Calculated properties

[SG4] TiCu₃Al in Cmcm: density of states N(E) averaged over approximately E_F ± 0.2 eV = 0.441 states/eV per atom
[optB86b-vdW+SOC] NbRh₂Co in P4/mmm: density of states N(E) averaged over approximately E_F ± 0.2 eV = 0.703 states/eV per atom